At the LDA level, RbICl2 (R-3m) shows a volume of 29.4 Å³/atom.
According to PBEsol, Cs2LiBiCl6 (Fm-3m) has a volume of 28.9 Å³/atom.
At the PET-OMat-S+D3(BJ) (machine-learned potential) level, monoclinic Mg₂BeS₃ (Cc, no. 9) shows a volume of 19.1 Å³/atom.
At the HISS level, MoSiGe (P3212) (at 3 GPa) shows a volume of 13.6 Å³/atom.
According to HSE06, orthorhombic CuSbS (Pnma, no. 62) has a volume of 22.9 Å³/atom.
At the rVV10 level, monoclinic W₄Se₃STe₄ (Pm, no. 6) shows a volume of 23.6 Å³/atom.
According to PBEsol, hexagonal Ta₃In₃Al₂ (P6̄2m, no. 189) has a volume of 18.4 Å³/atom.
According to r2SCAN+rVV10, trigonal Hg₆SSe₄Te (P3m1, no. 156) has a volume of 29.4 Å³/atom.